Q: What does GGA-PBEsol give for CrMo7N8 (space group Pmm2, no. 25) (+1.2% isotropic strain within the (001) plane)?
A: The density of electronic states g(E) within roughly 0.4 eV on either side of the Fermi level is 0.484 states/eV per atom, the E_strain is 6.779 meV per atom and the mean in-plane normal stress in the tension-positive convention is 9.253 GPa.

Task: estimate the r²SCAN+SOC result for Ta2La3N3O4 (space group I-4m2, no. 119) ([110] axis strained uniaxially by -2.25%).
Answer: density of electronic states g(E) within roughly 0.4 eV on either side of the Fermi level 0.250 states/eV per atom

Task: estimate the GGA-PBE result for TiZr2HfSi8 (space group Cm, no. 8).
Answer: density of electronic states g(E) within roughly 0.4 eV on either side of the Fermi level 0.264 states/eV per atom

Task: estimate the r²SCAN+D3(BJ) result for W2MoReS8 (space group P-6m2) (+3% shear strain between [1-100] and [11-20]).
Answer: density of electronic states g(E) within roughly 0.4 eV on either side of the Fermi level 0.287 states/eV per atom, E_strain 3.292 meV per atom and shearing stress (τ) 1.970 GPa

Q: What does r²SCAN give for InCuSiO4 (space group I212121, no. 24)?
A: The density of electronic states g(E) within roughly 0.4 eV on either side of the Fermi level is 0.468 states/eV per atom.

Task: estimate the LDA result for Mo2C (space group Pbcn) (+1% biaxial strain in the (001) plane, other dimensions held).
Answer: density of electronic states g(E) within roughly 0.4 eV on either side of the Fermi level 0.570 states/eV per atom, E_strain 5.665 meV per atom and mean in-plane normal stress in the tension-positive convention 7.281 GPa

Task: estimate the LDA result for Si6C5Ge (space group P3m1, no. 156).
Answer: density of electronic states g(E) within roughly 0.4 eV on either side of the Fermi level 0.141 states/eV per atom

Q: What does GGA-PBEsol give for LiFe6Ge3Si (space group R3m) (-2.4% uniaxial strain along [0001])?
A: The density of electronic states g(E) within roughly 0.4 eV on either side of the Fermi level is 0.782 states/eV per atom, the spin polarization near the Fermi level is -43.33 % and the maximum spin magnetic moment on a single atom is 1.768 μ_B.

Task: estimate the vdW-DF2 result for Mo3TiSe4Te4 (space group P3m1, no. 156) (-1% isotropic strain within the (0001) plane).
Answer: density of electronic states g(E) within roughly 0.4 eV on either side of the Fermi level 0.310 states/eV per atom

Q: What does GGA-PBE give for Pt7IrSi8 (space group Pm, no. 6) (+3% isotropic strain within the (100) plane)?
A: The density of electronic states g(E) within roughly 0.4 eV on either side of the Fermi level is 0.283 states/eV per atom, the E_strain is 24.89 meV per atom and the mean in-plane normal stress in the tension-positive convention is 8.145 GPa.

Task: estimate the LDA result for W3TaO8 (space group Pmmm, no. 47).
Answer: density of electronic states g(E) within roughly 0.4 eV on either side of the Fermi level 0.394 states/eV per atom

Task: estimate the revTPSS result for HfTiSi2 (space group Pmc21).
Answer: density of electronic states g(E) within roughly 0.4 eV on either side of the Fermi level 0.340 states/eV per atom

Q: What does r²SCAN give for As4SeS (space group Pc, no. 7) (P = 2 GPa)?
A: The density of electronic states g(E) within roughly 0.4 eV on either side of the Fermi level is 0.298 states/eV per atom.

Q: What does GGA-PBE give for Ga4Cu (space group Im-3m, no. 229)?
A: The density of electronic states g(E) within roughly 0.4 eV on either side of the Fermi level is 0.392 states/eV per atom.

Q: What does GGA-PBEsol give for Nb2HfPb3O9 (space group Cmmm, no. 65)?
A: The density of electronic states g(E) within roughly 0.4 eV on either side of the Fermi level is 0.307 states/eV per atom.

Task: estimate the GGA-PBEsol result for Ta5Ti2Ru7 (space group P4/mmm) (+1.5% biaxial strain in the (001) plane).
Answer: density of electronic states g(E) within roughly 0.4 eV on either side of the Fermi level 0.906 states/eV per atom, E_strain 4.828 meV per atom and mean in-plane normal stress in the tension-positive convention 3.611 GPa

Task: estimate the GGA-PBE result for Ga3Ni9C (space group P4/mmm, no. 123) (-0.75% isotropic strain within the (001) plane) (remark: doubtful: the average over energy may be far from the value at the Fermi level itself, and can even change the other way).
Answer: density of electronic states g(E) within roughly 0.4 eV on either side of the Fermi level 0.696 states/eV per atom

Task: estimate the vdW-DF-cx result for Cr2VTa4N7 (space group C2/m, no. 12) (remark: doubtful).
Answer: density of electronic states g(E) within roughly 0.4 eV on either side of the Fermi level 0.493 states/eV per atom, spin polarization near the Fermi level -2.79 % and maximum spin magnetic moment on a single atom 1.937 μ_B

Task: estimate the LDA result for sodium ferrite (space group R-3m, no. 166) ((11-20)-layered antiferromagnetic order) (remark: doubtful).
Answer: density of electronic states g(E) within roughly 0.4 eV on either side of the Fermi level 0.713 states/eV per atom

Q: What does GGA-PBEsol give for Mo3W (space group C2/m, no. 12) (R-3m ordered phase)?
A: The density of electronic states g(E) within roughly 0.4 eV on either side of the Fermi level is 0.611 states/eV per atom and the relative energy E_rel (reference: P2/m ordering) is 0.041 meV per atom.

Task: estimate the GGA-PBEsol result for Pt8Ge3Si5 (space group Pm) (+1% biaxial strain in the (001) plane).
Answer: density of electronic states g(E) within roughly 0.4 eV on either side of the Fermi level 0.271 states/eV per atom

Task: estimate the r²SCAN result for WTa3S7Se (space group P3m1, no. 156) (remark: doubtful).
Answer: density of electronic states g(E) within roughly 0.4 eV on either side of the Fermi level 0.457 states/eV per atom

Task: estimate the LDA result for lithium cuprate (space group Immm, no. 71) (remark: doubtful).
Answer: density of electronic states g(E) within roughly 0.4 eV on either side of the Fermi level 0.240 states/eV per atom

Task: estimate the GGA-PBE result for MoTa3S8 (space group Immm, no. 71) (P = 20 GPa).
Answer: density of electronic states g(E) within roughly 0.4 eV on either side of the Fermi level 0.482 states/eV per atom